DFT results

We ran DD-PBE0 on a substitutional nitrogen impurity (N_O) in amorphous In-Ga-Zn-O of composition In:Ga:Zn = 3:1:1 (on O site, pre-defect bond distances 1.87 Å to Ga and 2.18/2.25/2.30 Å to In) (remark: a learned potential made the glass; not checked against measurements, and a related check on crystals missed; a single hole may be bound too weakly; one site in one model) and found that its effective correlation energy U is -0.11 eV.